DFT results

Within GGA-PBEsol, BaPtIrGa2 [I-4m2] is found to have a density of states N(E) averaged over approximately E_F ± 0.2 eV of 0.391 states/eV per atom.

Within mTASK, cesium hexabromotungstate(IV) [Fm-3m, cubic] is found to have a density of states N(E) averaged over approximately E_F ± 0.2 eV of 1.436 states/eV per atom.

Within AM05, NbIr [P4/mmm, tetragonal] is found to have a density of states N(E) averaged over approximately E_F ± 0.2 eV of 0.805 states/eV per atom and a ⟨v_F⟩ of 6.250 10⁵ m/s.

Within r²SCAN, TaMnIr6 [P4/mmm, tetragonal] is found to have a density of states N(E) averaged over approximately E_F ± 0.2 eV of 0.733 states/eV per atom, a spin polarization P close to the Fermi level of 30.28 % and a largest atomic spin magnetic moment of 3.632 μ_B.